Simulation summary

HfC (hafnium(IV) carbide) [Fm3̄m], vacancy-assisted Ca migration, Hf-site substitutional–vacancy pair, vacancy also on the Hf site | PBEsol on r2SCAN geometries (remark: not checked against measurements) | impurity–vacancy binding energy (positive if attractive) 1.55 eV
N₃Nb₄ [I4/mmm], vacancy-assisted Na migration, Nb-site substitutional–vacancy pair, vacancy also on the Nb site | r2SCAN (remark: not checked against measurements) | impurity–vacancy binding energy (positive if attractive) 0.03 eV
TiSi₂ (titanium disilicide) [Cmcm], vacancy-assisted Ge migration, on the Si site, paired with a V_Si, axes a < c < b | RPBE on r2SCAN geometries (remark: not checked against measurements) | impurity–vacancy binding energy (positive if attractive) 0.23 eV